Computed values

When Mg0.5Zn0.5O (alloy) is measured, the band gap is 4.5 eV (film, metastable solid solution). We ran PBE+rVV10L on a neutral O vacancy (next to 1 Mg and 3 Zn) in MgZnO2 (space group P3m1) (36-atom cell) and found that its calculated widest gap near the Fermi level is 2.070 eV and its calculated gap between filled and empty levels is 2.070 eV.
When N substituting for O (3-fold site) in Mg2C2O3Se3 (space group C2) (1 in 9) is calculated with DFT-PBE, the calculated widest gap near the Fermi level is 1.405 eV and the calculated gap between filled and empty levels is 0.000 eV.
When Li4SrSe2Br2 (space group P4/mmm) is calculated with DFT-PBEsol, the calculated widest gap near the Fermi level is 2.624 eV and the calculated gap between filled and empty levels is 2.624 eV.
We ran DFT-HSE06 on Cd₆S₃Se₂Te (space group P3m1) and found that its calculated widest gap near the Fermi level is 0.661 eV and its calculated gap between filled and empty levels is 0.661 eV.